Simulation summary

Within r2SCAN+rVV10, the Mo/o-Hf$_{0.5}$Zr$_{0.5}$O$_{2}$/Mo stack in short circuit ((001)-oriented Pca2_1 film, (110)-oriented metal) (8 cation planes thick, ordered alloy, bcc Mo strained to fit the film, abrupt single-domain model, polarization counted from cubic fluorite, with Sr in place of all the outermost cations and 1 O removed for each outermost cation at its top interface, at the top electrode) (remark: this method missed its lab check; includes any change in the interface's bonding) is found to have a Φ$_{n}$(P away from electrode) − Φ$_{n}$(P toward electrode) of -0.32 eV and an effective screening length λ$_{eff}$ of -0.026 Å.

Within DFT-r2SCAN, C diffusion along the (21-31) twin boundary in hcp Ru (remark: this method missed its lab check) is found to have a diffusion barrier of interstitial C along [$\bar{1}$2$\bar{1}$$\bar{3}$] of 0.42 eV and a migration barrier of the interstitial C (in the plane, perpendicular to [-12-1-3]) of 1.31 eV.

Within r2SCAN molecular dynamics, the recoil ejection of InCl from the surface of non-crystalline InGaZnO$_{4}$ with OH, rearranged, then with 3.4 chlorine per nm² replacing OH (COM kick to InCl along the outward normal, 4 In-O bonds to slab, group's In at depth 1.89 Å from topmost atom, A$_{cell}$ = 1.16 nm², T = 0 K) (remark: not checked against measurements; a learned potential made the glass) is found to have an estimated outward kinetic energy of the ejected InCl(OH) after a recoil of 14.02 eV of 1.18 eV and an estimated outward kinetic energy of the ejected InCl(OH) after a recoil of 14.5 eV of 2.38 eV.

an O vacancy near the interface of SiO2 on the polar faces of Al0.25Ga0.75N (2.7 Å into the amorphous SiO2 from interface 2, the N face, (000-1), of Al0.25Ga0.75N against SiO2, at a site bonded to 2 Si) was studied in DFT-r2SCAN (remark: one site in one model; shallow levels aren't counted; includes a wider rearrangement of the stack), where its thermodynamically stable charge state for E$_{F}$ at the Al$_{0.25}$Ga$_{0.75}$N valence band maximum equals 2 e and its charge state with the lowest formation energy for E$_{F}$ at the CBM of Al$_{0.25}$Ga$_{0.75}$N equals 0.00 e.

Mn migration by the vacancy mechanism in Ni2Al3 in P-3m1 (on Al's site, paired with a vacancy of Al) was studied in optB86b-vdW on r2SCAN geometries (remark: the same calculation in r2SCAN missed its lab check; an upper bound), where its diffusion activation energy at constant vacancy concentration equals 0.66 eV.

Within r2SCAN ΔSCF on HSE06 geometries, an O atom (bonded to 1 Si at 1.63 Å and 1 Hf at 2.08 Å with an angle of 131°; 2.0 Å from the defect's centre; 0.9 Å into the amorphous HfO2 from the interface) at a Si vacancy (charge 0; 0.4 Å into the Si from the interface) in a stack of HfO$_{2}$ on (001) silicon (remark: atoms' shifts narrowly missed their lab check; one small model of the interface) is found to have an O 1s binding energy shift relative to the average inside the defect-free amorphous HfO$_{2}$ of -0.22 eV.

A Zn atom (bonded to 5 O; 3.54 Å from the defect) at interstitial H (charge -1; as H on metal; nearest metals Zn at 1.6 Å, Zn at 1.7 Å, Zn at 2.3 Å, Zn at 2.5 Å and Ga at 2.9 Å) in a-GaZnO (Ga:Zn = 1:2) was studied in DFT-r2SCAN (remark: such values missed their lab check; a learned potential made the glass; usually not the lowest form at this charge), where its ⁶⁷Zn quadrupole coupling constant (C_Q) equals -21.4 MHz and its quadrupole asymmetry parameter η equals 0.47.

Within DFT (LDA), the tetragonal polymorph of Hf$_{0.5}$Zr$_{0.5}$O$_{2}$ (P42/nmc) with 6.25% of its cation sites taken by Mg and 12.5% by Nb (fully relaxed Hf$_{13}$Zr$_{13}$Nb$_{4}$Mg$_{2}$O$_{64}$ supercell, one special quasi-random structure) (remark: the same calculation in r2SCAN+rVV10 missed its lab check; the tetragonal cell is distorted, and is tetragonal only on average) is found to have an orientationally averaged static dielectric constant, clamped cell of 41.6, a minimum principal static dielectric constant (clamped, constant strain) of 20.3, an intermediate principal clamped static permittivity ε^S of 48.8 and a largest principal static ε$_{r}$ at constant strain of 55.8.